First-principles data

| formula | symmetry | system | functional | result |
|---|---|---|---|---|
| chalcopyrite CuAlSe2 (110) surface | #122 | - | HSE06, with the vacuum from r2SCAN+rVV10 | ionisation energy calculated with HSE06 5.97 eV; depth of the HSE06 conduction band edge below the vacuum level at the most stable surface 3.64 eV |
| PbReO4Cl (110) surface | #31 | - | HSE06, with the vacuum from r2SCAN+rVV10 | ionisation energy calculated with HSE06 9.24 eV; depth of the HSE06 conduction band edge below the vacuum level at the most stable surface 4.55 eV |
| Cu2HgI4 (110) surface | #111 | - | HSE06, with the vacuum from r2SCAN+rVV10 | ionisation energy calculated with HSE06 6.03 eV; depth of the HSE06 conduction band edge below the vacuum level at the most stable surface 4.45 eV |
| Cs2Ba2Mg3(CO3)6 (0001) surface | #148 | - | HSE06, with the vacuum from r2SCAN+rVV10 | ionisation energy calculated with HSE06 3.37 eV; depth of the HSE06 conduction band edge below the vacuum level at the most stable surface -2.14 eV |
| BeAl2Te4 (001) surface | #121 | - | HSE06, with the vacuum from r2SCAN+rVV10 | ionisation energy calculated with HSE06 5.57 eV; depth of the HSE06 conduction band edge below the vacuum level at the most stable surface 3.34 eV |
| CuSe3Br (010) surface | #53 | - | HSE06, with the vacuum from r2SCAN+rVV10 | ionisation energy calculated with HSE06 5.94 eV; depth of the HSE06 conduction band edge below the vacuum level at the most stable surface 4.08 eV |
| TlAlTe2 (110) surface | #140 | - | HSE06, with the vacuum from r2SCAN+rVV10 | ionisation energy calculated with HSE06 4.62 eV; EA (HSE06) 3.61 eV |
| PbLaCuS3 (001) surface | #62 | against: CdTe | HSE06, with the vacuum from r2SCAN+rVV10 | ionisation energy calculated with HSE06 5.53 eV; EA (HSE06) 3.23 eV |